Computed values

When Ru(acac)3* + H* → Ru(acac)2* + Hacac* on Ru(10$\bar{1}$1) (Hacac: acetylacetone (enol), acac: acetylacetonate) is calculated with optB88-vdW//rev-vdW-DF2 (remark: the same calculation in rev-vdW-DF2 missed its lab check; close to its periodic image, so may depend on the cell's size; the saddle is only one stage's, and another may be higher; the barrier may be far too high, as the path may not begin at the reactant's lowest pose; DFT didn't follow the whole path), the E$_{TS}$ − E$_{IS}$, with the reactants adsorbed separately as the initial state is 1.42 eV. We ran optB88-vdW//rev-vdW-DF2 on the reaction IrCl3* + B* → IrCl2* + BCl* on Ir(111) precovered with 21.3 B per nm² (1.03 nm² cell) (remark: the same calculation in rev-vdW-DF2 missed its lab check on clean surfaces' barriers; the surface itself rearranges; it may split as it lands; the saddle has no imaginary mode on a rigid slab; the layer rearranges into a higher form than its reference, and a lower one may exist; the search may have missed a lower arrangement of the layer; the barrier may be too low, as DFT didn't follow the whole path) and found that its E$_{TS}$ − E$_{IS}$, with the reactants adsorbed separately as the initial state is 0.17 eV. We ran r2SCAN+rVV10//rev-vdW-DF2 on the reaction MoCl4* + Al* → MoCl3* + AlCl* on Mo(110) precovered with 14.3 Al per nm² (1.12 nm² cell) (remark: the same calculation in rev-vdW-DF2 missed its lab check on clean surfaces' barriers; it may split as it lands; the barrier may be too low, as DFT didn't follow the whole path) and found that its E$_{TS}$ − E$_{IS}$, with the reactants adsorbed separately as the initial state is 0.78 eV. When H$_2$O* + Cl* → HCl* + OH* over Rh(211) at an Cl precoverage of 5.6 per nm² (simulation cell of 1.07 nm² in the surface plane) is calculated with optB88-vdW//rev-vdW-DF2 (remark: the same calculation in rev-vdW-DF2 missed its lab check on clean surfaces' barriers), the E$_{TS}$ − E$_{IS}$, with the reactants adsorbed separately as the initial state is 1.45 eV, the transition-state energy relative to the separately adsorbed products is 0.54 eV and the E$_{TS}$(covered) − E$_{TS}$(clean), both relative to the gas phase is 1.13 eV.